Calculated properties

Q: What does r2SCAN+rVV10 give for C substituting for Si at the coincidence interface of tetragonal MoSi₂(110) with bilayer graphene (one solute atom per 0.71 nm², matched at 4:13 surface cells, rotated by 13.9°, graphene strained by 2.1% and 1.8%) (remark: not checked against measurements; an idealized interface, with no sites tried inside the graphene)?
A: The free-surface segregation energy from a substitutional site in bulk MoSi2 (negative if bound) (solute on the MoSi2 fracture surface) is -1.50 eV.

Task: estimate the DFT-r2SCAN result for Ni substituting for Mo at the coincidence interface of tetragonal MoSi₂(110) with Ti-terminated TiN(111) (one solute atom per 0.71 nm², matched at 4:9 surface cells, rotated by 0.1°, TiN strained by 0.9% and 0.6%) (remark: not checked against measurements; an idealized interface, with no sites tried inside the TiN; the conductor would break within itself first).
Answer: free-surface segregation energy from a substitutional site in bulk MoSi2 (negative if bound) (solute on the MoSi2 fracture surface) -2.89 eV

Q: What does DFT-r2SCAN give for B in place of Si at the MoSi₂(110) (tetragonal) / TaN(0001) (WC-type, Ta-terminated) coincidence interface (one solute atom per 0.71 nm², matched at 4:9 surface cells, rotated by 0.1°, TaN strained by 2.8% and 2.5%) (remark: not checked against measurements; an idealized interface, with no sites tried inside the TaN; the host has moments that may be an artifact; the conductor would break within itself first)?
A: The free-surface segregation energy from a substitutional site in bulk MoSi2 (negative if bound) (solute on the MoSi2 fracture surface) is -0.32 eV.

Q: What does DFT-r2SCAN give for Si on Mo at the coincident-site interface of tetragonal MoSi₂ (110) and β Si₃N₄ (0001) (one antisite atom per 0.53 nm², matched at 3:1 surface cells, rotated by 29.9°, Si3N4 strained by 3.1% and 2.8%) (remark: not checked against measurements; an idealized interface, with no sites tried inside the Si3N4; the two sides sheared, so it depends on the coverage; the fracture surfaces are metastable)?
A: The free-surface segregation energy from a substitutional site in bulk MoSi2 (negative if bound) (antisite atom on the MoSi2 fracture surface) is -4.07 eV.